We ran LAK on a nanosheet of B$_{3}$GaN$_{2}$P$_{2}$ (uniaxially strained in-plane by -2%, normal to a shortest lattice vector) (remark: doubtful: the cell may not be fully relaxed) and found that its electron affinity χ is 3.38 eV.